Q: What does RPBE against the same structure give for Ir2BaP2 (#139) (compare: structure)?
A: The DFT-RPBE total energy minus that of the lower structure reported for this attempt is 30 meV atom⁻¹.